DFT results

[r²SCAN and r²SCAN+rVV10] Ba2ZnHfS5 (Cmc21, orthorhombic): largest electro-optic tensor element r_ij = 1.63 pm/V, maximum electro-optic figure of merit n³r = 22.8 pm/V, largest electro-optic n³r normalised to the permittivity along the field = 1.38 pm/V
[r²SCAN] HfNiGe (F-43m): largest electro-optic tensor element r_ij = 1.53 pm/V, maximum electro-optic figure of merit n³r = 114 pm/V, largest electro-optic n³r normalised to the permittivity along the field = 5.15 pm/V, refr. index = 4.202
[r²SCAN] GaSb3(PO4)6 (R3, rhombohedral): largest electro-optic tensor element r_ij = 0.20 pm/V, maximum electro-optic figure of merit n³r = 0.93 pm/V, largest electro-optic n³r normalised to the permittivity along the field = 0.14 pm/V
[r²SCAN] La2SeSF2 (P4mm): largest electro-optic tensor element r_ij = 0.90 pm/V, maximum electro-optic figure of merit n³r = 13.0 pm/V, largest electro-optic n³r normalised to the permittivity along the field = 0.76 pm/V
[r²SCAN and r²SCAN+rVV10] CaAg2SiSe4 (I222, orthorhombic): largest electro-optic tensor element r_ij = 2.15 pm/V, maximum electro-optic figure of merit n³r = 39.1 pm/V, largest electro-optic n³r normalised to the permittivity along the field = 2.56 pm/V
[r²SCAN] Lu7YO12 (I212121, orthorhombic): largest electro-optic tensor element r_ij = 0.13 pm/V, maximum electro-optic figure of merit n³r = 0.97 pm/V, largest electro-optic n³r normalised to the permittivity along the field = 0.08 pm/V
[r²SCAN and r²SCAN+rVV10] C4H12AgNS5 (Cc, monoclinic): largest electro-optic tensor element r_ij = 5.50 pm/V, maximum electro-optic figure of merit n³r = 45.8 pm/V, largest electro-optic n³r normalised to the permittivity along the field = 8.70 pm/V
[r²SCAN] LaMoO4Br (Pc): largest electro-optic tensor element r_ij = 2.73 pm/V, maximum electro-optic figure of merit n³r = 24.9 pm/V, largest electro-optic n³r normalised to the permittivity along the field = 1.55 pm/V
[r²SCAN] KMgBO3 (P213): largest electro-optic tensor element r_ij = 0.10 pm/V, maximum electro-optic figure of merit n³r = 0.36 pm/V, largest electro-optic n³r normalised to the permittivity along the field = 0.06 pm/V, refr. index = 1.54
[r²SCAN] CaLaAl3O7 (P21): largest electro-optic tensor element r_ij = 0.85 pm/V, maximum electro-optic figure of merit n³r = 4.67 pm/V, largest electro-optic n³r normalised to the permittivity along the field = 0.38 pm/V
[r²SCAN and r²SCAN+rVV10] Ba4BiSbO (I4mm, tetragonal): largest electro-optic tensor element r_ij = 5.06 pm/V, maximum electro-optic figure of merit n³r = 115 pm/V, largest electro-optic n³r normalised to the permittivity along the field = 6.67 pm/V
[r²SCAN and r²SCAN+rVV10] BiCu2AlSe4 (I-42m): largest electro-optic tensor element r_ij = 3.05 pm/V, maximum electro-optic figure of merit n³r = 88.9 pm/V, largest electro-optic n³r normalised to the permittivity along the field = 6.13 pm/V
[r²SCAN] La6Al2GeS14 (P3, trigonal): largest electro-optic tensor element r_ij = 0.86 pm/V, maximum electro-optic figure of merit n³r = 13.1 pm/V, largest electro-optic n³r normalised to the permittivity along the field = 0.70 pm/V
[r²SCAN and r²SCAN+rVV10] Ge2O3(SO4) (Pmn21): largest electro-optic tensor element r_ij = 2.87 pm/V, maximum electro-optic figure of merit n³r = 12.1 pm/V, largest electro-optic n³r normalised to the permittivity along the field = 1.98 pm/V
[r²SCAN] AgAlGeO4 (I-4): largest electro-optic tensor element r_ij = 2.52 pm/V, maximum electro-optic figure of merit n³r = 13.4 pm/V, largest electro-optic n³r normalised to the permittivity along the field = 1.69 pm/V
[r²SCAN and r²SCAN+rVV10] ordered AgAlTe1.5S0.5 (C2, monoclinic): largest electro-optic tensor element r_ij = 3.66 pm/V, maximum electro-optic figure of merit n³r = 70.4 pm/V, largest electro-optic n³r normalised to the permittivity along the field = 7.45 pm/V